According to TASK on r²SCAN geometries, bulk ZnTe (F-43m) in which Cl substitutes for 6.25% of the Te (N_Cl = 1.1×10²¹ cm⁻³) (ordered neutral dopants, r2SCAN+rVV10 lattice parameters of the pristine host, spin-orbit coupling neglected) (remark: not checked against measurements) has an energy of the L valley above the CBM (undoped) of 0.263 eV and a dopant-induced change in the L-valley offset from the conduction band edge of 0.283 eV.
At the HSE06 on r²SCAN geometries level, bulk SiGe (F-43m) in which V substitutes for 6.25% of the Si (N_V = 1.5×10²¹ cm⁻³) (ordered alloy, periodically repeated neutral dopants, lattice constants fixed at the undoped r2SCAN values, no SOC) (remark: not checked against measurements; its carriers are neither clearly free nor bound) shows an energy of the L valley above the CBM (undoped) of 0.426 eV.